Computed values

Calculations on neutral v_{O} (5-fold site) in Ca6VO8 [I4/mmm, No. 139] (supercell size: 30 atoms) with OFR2 (remark: doubtful: the average over energy may be far from the value at the Fermi level itself, and can even change the other way) yield a density of states within about 0.4 eV of the Fermi level of 0.174 states/eV per atom.